Calculated properties

| Compound | Space group | Case | Theory | Remark | Result |
|---|---|---|---|---|---|
| MgSn$_2$Ge$_3$O$_6$ | - | ultrathin sheet | HSE06 | - | calculated band gap 3.56 eV |
| (11$\bar{2}$0)-oriented molybdenum mononitride surface | #194 | 7.1 Å film | vdW-DF-cx | - | density of states within about 0.2 eV of the Fermi level 0.607 states/eV per atom |
| CuInAl | - | (110)-oriented film, about 9 Å thick, with Ga for the outermost In | PBE | doubtful | density of states within about 0.2 eV of the Fermi level 0.501 states/eV per atom |
| ordered Mg$_{0.5}$Cd$_{0.5}$F$_2$ | #123 | - | HSE06 | - | calculated widest gap near the Fermi level 6.120 eV; calculated gap between filled and empty levels 6.120 eV |
| AgCuIn$_4$ | #97 | v$_{\mathrm{Cu}}^{0}$, 24-atom cell | PBEsol | - | density of states within about 0.4 eV of the Fermi level 0.411 states/eV per atom |
| CaH$_2$O$_2$ | #164 | ultrathin sheet, 4 layers | PBE+D3(BJ) | - | electron affinity 1.14 eV |
| (001)-oriented B1 rubidium chloride surface | - | 6.7 Å film | MS2 | doubtful: it includes the strain energy of another functional's geometry | surface energy 0.12 J/m2 |
| (0001)-oriented HfNi$_3$ surface | #194 | 8.6 Å film | PBE | - | work function 4.75 eV |
| Zr3Si3N8 | R3 | neutral N vacancy (next to 1 Si), 28-atom cell | PBEsol | - | net spin moment of the cell 1 μB; largest spin moment on one atom 0.217 μB |
| NaCl-type yttrium bismuthide | - | - | WC | - | density of states within about 0.2 eV of the Fermi level 0.152 states/eV per atom; mean Fermi velocity 7.017 10⁵ m/s |
| (10$\bar{1}$0)-oriented TaNb$_2$N$_3$ surface | #155 | 4.4 Å film | r2SCAN | - | calculated band gap 0.00 eV |
| (110)-oriented tetragonal silver indium sulfide surface | - | 8.4 Å film | r2SCAN | doubtful: it includes the strain energy of another functional's geometry | surface energy 0.44 J/m2 |